With r²SCAN+rVV10//rev-vdW-DF2, we obtain for scission of surface-bound CCHCHCC into surface-bound CCHCHC and a carbon adatom on Ir(100) (remark: not checked against measurements) an energy change of the surface reaction, each species adsorbed on its own of -0.50 eV.